First-principles data

DD-r2SCANH gives monoclinic AlGaTe2 in Cm (biaxially strained by +3% in the (001) plane, cell otherwise fixed) a calculated energy band gap of 1.59 eV.